First-principles data

LiSbO3 (lithium antimonate) (#52) was studied in DFT (r2SCAN), where its bulk modulus equals 116 GPa.
Within DFT (r2SCAN), CuBe2GaTe4 (I-4) is found to have a bulk modulus of 57 GPa.
Within DFT (r2SCAN), MnCo3 (Cmcm) is found to have a bulk modulus of 181 GPa.
layered hexagonal MgMoN2 was studied in DFT (r2SCAN), where its bulk modulus equals 264 GPa.
Cs2CuNbTe4 (#29) was studied in DFT (r2SCAN), where its bulk modulus equals 13 GPa.
MnCrSe2 (#12) was studied in DFT (r2SCAN), where its bulk modulus equals 63 GPa.
Within DFT (r2SCAN), WPt3 (#194) is found to have a bulk modulus of 301 GPa.
YCu3O3 (Im-3) was studied in r²SCAN+U, where its bulk modulus equals 106 GPa.